HSE06 predicts that the Ir-Rh compound IrRh$_7$ (Fm-3m, No. 225) has a Poisson's ratio from the Hill-averaged bulk and shear moduli of 0.248, a polycrystalline longitudinal elastic wave velocity v$_l$ of 6.305 km/s, a S-wave velocity of the polycrystalline material of 3.651 km/s and a Debye temperature Θ$_D$ from the average sound velocity of 506.1 K.